DFT results

Compound	Symmetry	Theory	Calculated least direct gap [eV]	Calculated band gap with spin-orbit coupling [eV]	Calculated least direct gap with spin-orbit coupling [eV]
NiPt2S4	Fd-3m	HSE06	1.13	0.49	1.15